crystal & system & functional & remark & IR band intensity per simulation cell (electric field along the surface normal) [km/mol] \\
\hline
otherwise H-passivated Si(001)-(2×1) surface & band of the antisymmetric deformation of GeH3 bonded to Ge (2 modes per cell) at the reacting site after the step Ge2H6(g) → Ge2H5* + H* (at the two atoms of one dimer (bare Ge and bare Ge)), computational cell 2.4 nm² in area & rev-vdW-DF2 & not checked against measurements; the product may have lower forms & 13 \\
OH-terminated α-cristobalite SiO$_2$(101) with 4.9 single Si-OH groups per nm² & band of the bend of OH bonded to Si (mixed with the Si-O stretch of OH bonded to Si; motion of the slab's own bonds; 4 modes per cell) at the reacting site after the step O-H* + SiMe3Cl → O-SiMe2Cl* + CH4, computational cell 1.6 nm² in area & DFT-PBEsol & not checked against measurements; the product may have lower forms & 280 \\
amorphous Si3N4 with 4.3 NH2 and 4.3 NH per nm² & band of the bend of NH bonded to Hf and two Si (the lower in wavenumber of 2 such; one mode per cell) at the reacting site after the step N-H* + Hf(NMe2)4 → N-Hf(NMe2)3* + HNMe2, 1.2 nm² cell & rev-vdW-DF2 & not checked against measurements; one small patch, and a learned potential made the glass; the product may have lower forms & 71 \\
bare a-InGaZnO$_4$ (amorphous InGaZnO$_4$) surface & band of the antisymmetric deformation of CH3 bonded to Ga (mixed with the antisymmetric deformation of CH3 bonded to Al; 2 modes per cell) at the reacting site before the step AlMe2* → AlMe* + Me* (earlier: AlMe3 monomer dissociates at its bond to Me), computational cell 1.2 nm² in area & r²SCAN+rVV10 & not checked against measurements; one small patch, and a learned potential made the glass & 2.6 \\